Within r2SCAN meta-GGA, hexagonal Ni4Sb3Te2 (P6_3/mmc, hexagonal) is found to have a computed E_gap of 0.0 eV.
Au2O (Pn-3m) (no spin) was studied in r2SCAN+rVV10, where its computed E_gap equals 0.3 eV.
BaNi2N2 (I4/mcm) was studied in r2SCAN meta-GGA, where its computed E_gap equals 0.0 eV.
rhombohedral Rb3Cu2Cl9 (R-3c, rhombohedral) was studied in HSE06 hybrid DFT, where its computed E_gap equals 1.7 eV.